Simulation summary

compound & space group & case & functional & remark & result \\
\hline
Ag & Fm-3m & free-standing 0.77 nm diameter [111] nanowire, 19 atoms per repeat & PBEsol + non-self-consistent spin-orbit coupling on rescaled r2SCAN geometries & - & electronic density of states at the Fermi energy, N(E$_{F}$) 0.328 states/(eV atom) \\
gas-phase dissociative electron attachment e⁻ + MoO2MeCl → MoO2Cl⁻ + CH3 & - & - & r2SCAN-D4//ωB97X-D3(BJ) & not checked against measurements; a ground state's spin is unsure & 0 K thermochemical threshold energy 0.58 eV \\
indium(III) arsenide & No. 216 & slip by 1/6[11-2] on (111), glide set, ε$_{∥}$ = +2% (biaxial, in the slip plane, tension positive) & PBEsol on r2SCAN geometries & not checked against measurements & unstable stacking energy, atoms relaxed only perpendicular to the fault plane 957 mJ/m²; generalised stacking fault energy at complete slip, with relaxation restricted to the normal direction 41.3 mJ/m² \\
PSG with a 1:8 P:Si atomic ratio (modeled as Si$_{32}$P$_{4}$O$_{74}$) & - & reaction Si-O + HBr → Si-Br + H-O of one molecule with one Si-O bond, product structure from scission of a representative 1.61 Å bond in a 162° Si–O–Si bridge, target Si originally bound to 4 O, departing O to 2 Si & r2SCAN+rVV10 & the glass is a bond-switching model; the attacked bond doesn't fully break & Bader charge on the attacked Si atom 3.17 e; QTAIM charge of the leaving O atom -1.53 e; Bader charge on the Br atom of the molecule -0.68 e; QTAIM charge of the transferred H atom 0.69 e \\
non-crystalline InGaZnO$_{4}$ with 6.9 surface OH per nm² & - & reaction O-AlEt2* + H2O → O-AlEt(OH)* + C2H6 (co-reactant's ligand exchange; following O-H* + AlEt3 → O-AlEt2* + C2H6; the grafted Al is bonded to one O and one OH of the surface), 1.16 nm² surface cell & transition-state theory on rev-vdW-DF2//r2SCAN+rVV10 & r2SCAN+rVV10 missed its lab check on barriers; one patch of a glass that a learned potential made; the reference surface relaxed to a lower form & log10 of the number of barrier crossings per second per free site from the gas at 1 Torr, 100 °C 1.0; log10 of the number of barrier crossings per second per free site from the gas at 1 Torr, 200 °C 1.1; log10 of the number of barrier crossings per second per free site from the gas at 1 Torr, 300 °C 1.1; log10 of the number of barrier crossings per second per free site from the gas at 1 Torr, 400 °C 1.1; log10 of the rate constant in s⁻¹ from the adsorbed state at 100 °C 3.9; log10 of the rate constant in s⁻¹ from the adsorbed state at 200 °C 5.7 \\
one W atom filling a single Rh vacancy 0.2 Å beneath the Al/Rh-terminated (110) facet of RhAl & - & - & RPBE on rescaled rev-vdW-DF2 geometries & the same calculation in rev-vdW-DF2 missed its lab check on pure metals & formation energy of substitutional W on the Rh site (referenced to the elemental solids) 3.54 eV; energy of segregation from the corresponding site 4.3 Å deep to this site (negative if favorable) 0.15 eV \\
the gas-phase reaction Si(SiH3)(OMe)3 → Si(SiH3)(OMe)2 + OMe & - & - & a collision-limit estimate on r2SCAN-D4//PBE0-D3(BJ) & not checked against measurements & log10(k∞,max/s⁻¹) at 200 °C -30.9; log10(k∞,max/s⁻¹) at 300 °C -22.1; log10(k∞,max/s⁻¹) at 400 °C -15.9 \\
reactant adduct of the vapor-phase abstraction step RhH(CO)$_{4}$ + CH$_{3}$ → Rh(CO)$_{4}$ + CH$_{4}$ & - & multiplicity = 2 & ωB97M-V//ωB97X-D3(BJ) & not checked against measurements & enthalpy change from the free reactants at 298 K 0.5 kJ mol⁻¹ \\
zinc-blende gallium(III) phosphide & - & V$_{\mathrm{Ga}}$-V$_{\mathrm{P}}$ associate, charge state +2, S = 1, approximately Cs symmetry & PBEsol on HSE06 geometries & - & combined contribution of all gallium atoms to the net spin magnetisation 0.27 electrons; combined contribution of all phosphorus atoms to the net spin magnetisation 1.74 electrons \\
wurtzite gallium(III) nitride & No. 186 & point defect Hg$_{\mathrm{Ga}}$, charge-state-specific ground-state geometry & HSE06 & not checked against measurements & (0/-1) charge transition level above the VBM at -1.5% hydrostatic volume change 0.750 eV; (0/-1) charge transition level above the VBM at +1.5% hydrostatic volume change 0.747 eV; (0/-1) charge transition level above the VBM at -2% biaxial strain in the (001) plane 0.747 eV; (0/-1) charge transition level above the VBM at +2% biaxial strain in the (001) plane 0.633 eV; CTL (0/-1) from the valence band edge at -1% strain, [100] uniaxial loading, most favourable orientation 0.729 eV; CTL (0/-1) from the valence band edge at +1% strain, [100] uniaxial loading, most favourable orientation 0.742 eV \\
reaction RuOF4(g) + (CH3)2NNH2(g) → Ru(s) + CF2O(g) + HCN(g) + 5/2 H2(g) + 1/2 N2(g) + 2 HF(g) & - & - & RPBE//rev-vdW-DF2 & this method missed its lab check, putting depositions too far uphill & electronic energy of reaction -1.50 eV; reaction Gibbs energy at 200 °C with all gaseous species at partial pressures of 1 bar -5.41 eV; reaction Gibbs energy at 300 °C with all gaseous species at partial pressures of 1 bar -6.08 eV; reaction Gibbs energy at 400 °C with all gaseous species at partial pressures of 1 bar -6.76 eV \\
a single Cu adatom at a B step (with a triangular microfacet) of Co(0001) & - & - & transition-state theory on r2SCAN+rVV10 with RPBE's prefactor & this method missed its lab check on barriers; only a scale, as the barrier is under 3 kT & Γ$_{hop}$ per path on the terrace at 25 °C 2e+11 s⁻¹; Γ$_{hop}$ per path on the terrace at 100 °C 3.1e+11 s⁻¹; Γ$_{hop}$ per path on the terrace at 250 °C 4.9e+11 s⁻¹; Γ$_{hop}$ per path on the terrace at 400 °C 6.4e+11 s⁻¹ \\
the gas-phase reaction WF6 + NH3 → WF5(NH2) + HF & - & - & CCSD(T)//PBE0-D3(BJ) & not checked against measurements & molar enthalpy of reaction, Δ_rH_m, at 298 K 38.3 kJ mol⁻¹ \\
La + W system (two neutral atoms in free space) & - & most stable electronic state found, E = 0 for the dissociated atoms & scalar-relativistic MP2 & not checked against measurements; lacks spin-orbit coupling, which matters here; less sure, as one determinant describes the pair poorly & pair potential V(r) at r = 2.2 Å -3.677 eV \\
I-loss channel forming GeClI⁻ in DEA to gaseous GeClI$_{2}$ & - & - & ωB97M-V//ωB97X-D3(BJ) & not checked against measurements & 0 K thermochemical threshold energy -0.87 eV \\
an adlayer of NH on Mo/N-terminated β-Mo2N(001) & - & 1.08 nm² cell & rev-vdW-DF2 & the surface itself rearranges; at best metastable in rev-vdW-DF2 & work function at a coverage of 13.0 per nm² 3.44 eV; average QTAIM (Bader) charge per adsorbate at 13.0 nm⁻² -0.76 e \\
NH* on Pt(111) & - & surface cell area 1.29 nm² & rev-vdW-DF2 & the surface itself rearranges & E$_{f}$ per adsorbate at 9.3 nm⁻² (average, referenced to NH$_{3}$(g) and H$_{2}$(g)) 1.04 eV; E$_{f}$ per adsorbate at 11.7 nm⁻² (average, referenced to NH$_{3}$(g) and H$_{2}$(g)) 1.26 eV \\
reactant complex of the gas-phase reaction Ru(chd)(CO)2 + SiH3NHSiH3 → RuH(N(SiH3)2)(chd)(CO)2 & - & singlet; second reactant: a molecular model of an imide bridge; surface modeled: silicon nitride; chd: 1,3-cyclohexadiene & ωB97X-D3(BJ) & - & d(H–N) for the bond broken by the reaction 1.01 Å; Mayer bond order (MBO) of the H–N bond cleaved during the reaction 0.91; r_Ru–H (bond formed during the reaction) 4.38 Å; Ru-H Mayer bond order (bond formed by the reaction) 0.00; r_Ru–N (bond formed during the reaction) 3.49 Å; Ru-N Mayer bond order (bond formed by the reaction) 0.00 \\
gas-phase ion-pair formation e⁻ + ZnEtBr → ZnBr⁻ + C2H5⁺ + e⁻ & - & - & ωB97M-V//ωB97X-D3(BJ) & not checked against measurements & 0 K thermochemical threshold energy 8.66 eV \\
an O vacancy holding one H in amorphous In-Ga-Zn oxide (In:Ga:Zn = 1:2:1) & - & charge -1, with H bonded to Zn at 1.73 Å, In at 1.97 Å, and 2.78 Å from the nearest O & r2SCAN & a learned potential made the glass; this method's wavenumbers just missed their lab check & highest-frequency H vibrational mode (harmonic) 1366 1/cm; net Bader charge of H -0.48 e \\
organosilica glass (SiCOH) with equimolar CH3 and Si (model composition Si$_{22}$C$_{22}$O$_{33}$H$_{66}$) & - & one N2 molecule & r2SCAN+rVV10 & not checked against measurements; the glass is a bond-switching model & dissolution energy at the most favourable site (referenced to the free gas, negative for binding, 5-cell median) -0.21 eV; zero-point-corrected solution energy at the lowest-energy site (gas-phase reference, negative when bound, median over 5 cells) -0.18 eV \\
sphalerite-type GaN with Sc occupying 50% of the cation sublattice & - & relaxed lattice parameters and positions (zero stress), one Ga$_{24}$Sc$_{24}$N$_{48}$ SQS, no configurational averaging & r2SCAN+rVV10 & not checked against measurements & energy relative to the wurtzite-type (B4) structure 105.8 meV per formula unit \\
a-In–Ga–Zn–O with cation ratio In:Ga:Zn = 3:1:1 & - & O atom (bonded to 1 In, 1 Ga and 1 Zn; 2.38 Å from the defect) at an O vacancy holding two H (charge 0; as two H on metals; the missing O was bonded to 1 In and 3 Zn; nearest metals Zn at 1.9 Å, Zn at 2.1 Å, In at 2.1 Å, Zn at 2.8 Å and Zn at 3.3 Å) & r2SCAN & such values missed their lab check; a learned potential made the glass & ¹⁷O C_Q 4.17 MHz; electric field gradient asymmetry parameter 0.50 \\
shorted parallel-plate capacitor made of (0001)-oriented WZ Al$_{0.75}$Sc$_{0.25}$N and (111)-oriented, nitrogen-terminated TaN electrodes & - & single-domain film of 8 cation layers, zigzag-chain ordering of the minority cation, abrupt interfaces, rocksalt TaN coherently strained to the film & TASK on r2SCAN+rVV10 geometries & the same calculation in HSE06 missed its lab check; an electrode reconstructed & electron barrier Φ$_{e}$ at the interface with negative bound polarization charge 2.01 eV; electron Schottky barrier height with polarization pointing toward the interface 2.58 eV; Φ$_{p}$ (P pointing away from the interface) 2.90 eV; hole Schottky barrier height with polarization pointing toward the interface 2.32 eV \\